DFT results

Crystal & Method & Remark & Thermodynamic threshold (T = 0 K) [eV] \\
\hline
the gas-phase dissociative ionization e⁻ + RhCl(PF3)2 → Rh(PF3)2⁺ + Cl + 2 e⁻ & ωB97M-V//ωB97X-D3(BJ) & not checked against measurements & 11.14 \\
gas-phase dissociative ionization e⁻ + GeHEt3 → GeHEt2⁺ + C2H5 + 2 e⁻ & PBE0-D3(BJ)//ωB97X-D3(BJ) & not checked against measurements & 9.64 \\
electron-induced dipolar dissociation of gaseous TeF$_{6}$ into F⁻ and TeF$_{5}$⁺ & PBE0-D3(BJ)//ωB97X-D3(BJ) & not checked against measurements & 11.58 \\
the gas-phase ion-pair formation e⁻ + Sb(SiH3)2 → Sb(SiH3)⁻ + SiH3⁺ + e⁻ & B2GP-PLYP-D3(BJ)//ωB97X-D3(BJ) & not checked against measurements & 8.80 \\